DFT results

aluminum nitride (AlN), antimony on the nitrogen site (Sb_N), charge -1, spin 1/2, about Cs symmetry, nucleus: Al with 4 N at 1.86 to 1.93 Å and 1 Al at 2.63 Å, 2.63 Å from the atom with the most spin, mean of 2 alike by PBEsol on HSE06 geometries (remark: the isotropic part lacks core polarization) => isotropic ²⁷Al hyperfine coupling a 17.7 MHz, axial ²⁷Al hyperfine coupling b (A∥ = a + 2b) 6.89 MHz